r2SCAN meta-GGA predicts that MgCd3S4 in P-43m (-2.4% biaxial strain in the (001) plane) (remark: without LO-TO splitting) has a highest-frequency Γ mode without LO–TO splitting of 346 1/cm.

HSE03 gives Rh2In3 in P-3m1 (at 8 GPa) (remark: without LO-TO splitting) a highest-frequency Γ mode without LO–TO splitting of 220 1/cm.

r2SCAN meta-GGA gives AuMgSr$_{2}$ in R3m, no. 160 a ρ of 4.396 g/cm^3, an avg. NN distance r$_{NN}$ of 3.066 Å, an a-axis length of 4.658 Å, a cell parameter along the c axis of 23.91 Å and a ⟨d$_{NN}$⟩ (Au site, 3-fold coordination) of 2.689 Å.

HSE06 hybrid DFT gives SnHf$_{2}$ in I4/mmm, no. 139 (in the unit cell of Ti$_{2}$Sn) (remark: without LO-TO splitting) a highest-frequency Γ mode without LO–TO splitting of 206 1/cm.

MN15-L gives Mg$_{2}$SrAs$_{2}$ in I4/mmm, no. 139 an optical absorption threshold at 10 per micron of 2.110 eV, a reflectivity at 589 nm of 38.03 %, an index of refraction n for 589 nm light of 4.166, an imaginary part of the refractive index at 589 nm of 0.449, an index of refraction n for 193 nm light of 1.145 and an imaginary part of the refractive index at 193 nm of 2.084.

r2SCAN meta-GGA predicts that AlIn$_{4}$CuSe$_{8}$ in P-42m, no. 111 (remark: without LO-TO splitting) has a highest-frequency Γ mode without LO–TO splitting of 362 1/cm.

DFT (PBEsol) gives Zn$_{2}$PdRh in P4/mmm, no. 123 a basal-plane resistivity scaling figure of merit (ρ$_{0λ}$) of 13.65 10⁻¹⁶ Ω m², an out-of-plane (c-axis) ρλ product of 16.29 10⁻¹⁶ Ω m², a Poisson's ratio (Hill) of 0.315, a longitudinal sound speed in the polycrystalline material of 5.242 km s⁻¹, a speed of sound (shear waves, polycrystal) of 2.723 km s⁻¹ and a θ$_{D}$ from elastic constants of 382.4 K.

PET-MAD-S 1.6+D3(BJ) (machine-learned potential) gives AgYTe$_{2}$ in P3m1, no. 156 a V/N of 31.1 Å^3/atom.

HSE06 hybrid DFT predicts that TaTi2Co9 in P-3m1 has a density of states N(E) averaged over approximately E$_{F}$ ± 0.4 eV of 0.357 states/eV per atom and a maximum phonon frequency at Γ (simulation cell) of 321.9 1/cm.

HSE06 hybrid DFT predicts that Au2Sc2SeS3 in Cm has a lowest q = 0 optical phonon frequency ν$_{opt}$ (minus sign if imaginary) of 48.30 1/cm.

r2SCAN meta-GGA gives Mo3Pt in P2/m a density of states N(E) averaged over approximately E$_{F}$ ± 0.4 eV of 0.799 states/eV per atom.

HSE06 hybrid DFT gives ZnRh$_{2}$Mo in P4/mmm, no. 123 a θ$_{D}$ from elastic constants of 451.5 K.

GFN1-xTB (tight binding) gives ordered Al$_{0.6}$Ga$_{0.4}$As in R3m, no. 160 an arithmetic mean of the Voigt and Reuss shear moduli of 28.94 GPa, a modulus of elasticity (Hill average) of 75.19 GPa, an elastic stiffness constant C$_{11}$ of 107.7 GPa, an elastic stiffness constant C$_{12}$ of 43.47 GPa, an elastic stiffness constant C$_{13}$ of 36.59 GPa and an elastic stiffness constant C$_{33}$ of 112.7 GPa.

GAM gives TiLiTe$_{2}$ in P-3m1, no. 164 a lowest q = 0 optical phonon frequency ν$_{opt}$ (minus sign if imaginary) of 86.07 1/cm.

r²SCAN+D3(BJ)-ATM predicts that TaAu$_{3}$SSe$_{3}$ in R3m, no. 160 has a V/N of 26.9 Å^3/atom.

r2SCAN meta-GGA predicts that MgZrRu4 in F-43m (+2% biaxial strain in the (001) plane) has a density of states N(E) averaged over approximately E$_{F}$ ± 0.2 eV of 1.055 states/eV per atom, an energy difference ΔE with respect to the unstrained lattice of 5.141 meV/atom and a direction-averaged in-plane stress σ$_{ip}$ (positive for tension) of 2.709 GPa.